DFT results

With r²SCAN+rVV10, we obtain for GaCl2F (Pnna) a formation energy of -1.83 eV per atom.
Calculations on Ni5Te4O12Cl2 (C2/c) with r²SCAN+U+rVV10 shifted to the HSE06 gap yield a refractive index at long wavelengths of 2.03, an electronic permittivity of 4.13, a refractive index at 589 nm of 2.09, a birefringence at long wavelengths of 0.101, a birefringence at 589 nm of 0.114 and a Abbe number of 26.
With DFT (r2SCAN), we obtain for RuY3 (Cmcm) an absorption of a small sphere in water (400 to 700 nm) of 15 μm²/μm³ and an absorption of a small sphere in water (700 to 1350 nm) of 5.6 μm²/μm³.
With DFT (r2SCAN), we obtain for ZnPdZr2 (P4/mmm) a formation energy of -0.43 eV per atom.
With DFT (r2SCAN), we obtain for In2Pd2Ba (P4/nmm) a width of hyperbolic range of 0.00 eV and a mean interband ε2 from 800 to 2500 nm of 37.
Calculations on InAl2Sb3 (Cc) with GW (G0W0 from r²SCAN) yield a calculated least direct gap of 1.77 eV, a quasiparticle weight at valence top of 0.77, a quasiparticle weight at conduction bottom of 0.78, a calculated band gap with spin-orbit coupling of 1.56 eV and a calculated least direct gap with spin-orbit coupling of 1.56 eV.
With DFT (r2SCAN), we obtain for Zn3MnHf4 (P4/mmm) a states at the Fermi level of 0.36 per eV per atom.
With DFT (r2SCAN), we obtain for PdScGe (P-6m2) a volume of 17.3 Å³ per atom.
With DFT (r2SCAN), we obtain for In2Pt6H (Fm-3m) a calculated band gap of 0.00 eV.
With r²SCAN+rVV10, we obtain for Rb2PdBr2Cl2 (Cmmm) a mean electron effective mass of 0.96 electron masses.
Calculations on In5Y4Ba (P4/mmm) with DFT (r2SCAN) yield an electrons per atom (filled shells, In 5p) of 2.3 and a band centre from the Fermi level (filled shells, In 5p) of -2.00 eV.
Calculations on Ta7Se12 (C2/m) with r²SCAN+rVV10 yield a calculated band gap with spin-orbit coupling of 0.00 eV.